DFT results

We ran DFT-r2SCAN on the (110) surface of Al-Pd compound Al₂Pd₃ (space group I4/mmm) (8.7 Å thick film) (remark: doubtful: it includes the strain energy of another functional's geometry) and found that its surface energy per unit area is 1.42 J/m2.
We ran DFT-r2SCAN on the (11-20) surface of ordered Na₀.₅Li₀.₅Cl (space group R-3m) (5.6 Å thick film) and found that its surface energy per unit area is 0.38 J/m2.
When the (10-10) surface of TaNbC2 (space group P-3m1) (16.2 Å film) is calculated with DFT-PBEsol, the surface energy per unit area is 2.25 J/m2.
We ran DFT-PBE on the (11-20) surface of LiGaSe2 (space group R3m) (10.1 Å film) and found that its surface energy per unit area is 0.21 J/m2.
In experiments on TiO2 (anatase, I41/amd), the mean surface energy is 0.7 J/m². We ran PBE+U on the (110) surface of anatase TiO₂ (space group I4₁/amd) (6.7 Å thick film) (remark: doubtful: it includes the strain energy of another functional's geometry) and found that its surface energy per unit area is 1.38 J/m2.
We ran DFT-r2SCAN on the (010) surface of Sc2In3AlN6 (space group C2/m) (4.8 Å film) and found that its surface energy per unit area is 2.23 J/m2.
We ran PET-OMAD-S (machine-learned potential) on the (11-20) surface of ordered In₀.₅Sc₀.₅N (space group P3m1) (7.1 Å thick film) and found that its surface energy per unit area is 1.51 J/m2.
When the (11-20) surface of WC-type NbN (space group P-6m2) (8.8 Å film) is calculated with DFT-PBE (remark: doubtful: it includes the strain energy of another functional's geometry), the surface energy per unit area is 3.04 J/m2.
We ran PET-OMAD-S (machine-learned potential) on the (001) surface of tetragonal MoGe₂ (4.1 Å thick film) and found that its surface energy per unit area is 1.63 J/m2.
We ran DFT-r2SCAN on the (010) surface of Sb4S3Te3 (space group C2/m) (8.1 Å film) (remark: doubtful: it includes the strain energy of another functional's geometry) and found that its surface energy per unit area is 0.12 J/m2.
When the (100) surface of Th2Ga (space group I4/mcm) (11.2 Å film) is calculated with PET-MAD-S 1.6 (machine-learned potential), the surface energy per unit area is 1.51 J/m2.
We ran PET-OMat-S (machine-learned potential) on the (001) surface of MnP-type CrP (11.8 Å thick film) and found that its surface energy per unit area is 2.07 J/m2.
When the (11-20) surface of NbSi₃C₄ (space group P3m1) (7.8 Å thick film) is calculated with MACE-MPA-0 (machine-learned potential), the surface energy per unit area is 2.13 J/m2.
We ran PET-MAD-S 1.6 (machine-learned potential) on the (001) surface of C49-TiSi₂ (7.1 Å thick film) and found that its surface energy per unit area is 1.86 J/m2.
In experiments on SiO2 (phase not stated), the mean surface energy is 0.287 J/m² (surface free energy in vacuo). We ran DFT-PBE on the (110) surface of stishovite (SiO₂) (space group P4₂/mnm) (11.9 Å thick film) (remark: doubtful: it includes the strain energy of another functional's geometry) and found that its surface energy per unit area is 1.03 J/m2.
We ran DFT-PBEsol on the (100) surface of HfSnO4 (space group P21/m) (11.3 Å film) (remark: doubtful: it includes the strain energy of another functional's geometry) and found that its surface energy per unit area is 1.83 J/m2.